Computed values

Calculations on Al2NiCo(1 1 0) surface in P4/mmm, no. 123 (8.2 Å film) with PBE yield a nearest-neighbor distance averaged over all atoms of 2.443 Å, a distance between the top and bottom atomic planes of the slab of 6.311 Å and a shortest interatomic distance of 2.397 Å.